Task: estimate the r2SCAN+rVV10 with HSE06 band edges result for F-43m ZnS(110) on F-43m AlSb(110).
Answer: barrier height for holes going from ZnS to AlSb -1.50 eV and barrier height for electrons going from AlSb to ZnS 0.350 eV

Q: What does r2SCAN+rVV10 with HSE06 band edges give for Y₂SiO₅(1̄11) (X2 oxyorthosilicate type) with a Ni(001) overlayer?
A: The ΦBn is 2.79 eV.

Task: estimate the HSE06 with r2SCAN's spin-orbit shift result for WSTe on Mo0.5W0.5Te2.
Answer: calculated bandgap of Mo₀.₅W₀.₅Te₂ 1.29 eV and calculated bandgap of WSTe 1.65 eV

Q: What does r2SCAN+rVV10 give for a film of GaAs(110) [F4̄3m] on Bi₂S₃(100) [Pnma]?
A: The interface separation energy is 0.443 J m-2, the d_min (film–substrate) is 2.48 Å and the interfacial dipole is 0.575 eV.

Task: estimate the r2SCAN with HSE06 band edges result for the Zr₂Si/Si(001) interface.
Answer: ΦBn 0.381 eV and ΦBp 0.738 eV

Q: What does DFT-HSE06 give for pyrochlore WO₃?
A: The calculated energy band gap is 3.90 eV.
As measured, WO3 (phase not stated) has a band gap of 2.8 eV (indirect, approximate).

Task: estimate the r2SCAN+rVV10 result for a film of GaSe(0001) [P6̄m2] on AgI(110) [F4̄3m].
Answer: interface separation energy 0.153 J m-2, d_min (film–substrate) 3.77 Å and interfacial dipole 0.0272 eV

Task: estimate the r2SCAN+rVV10 with HSE06 band edges result for I-42d AgAlTe2(101) on Pnma GeSe(001).
Answer: barrier height for holes going from AgAlTe₂ to GeSe -0.368 eV and barrier height for electrons going from GeSe to AgAlTe₂ 0.262 eV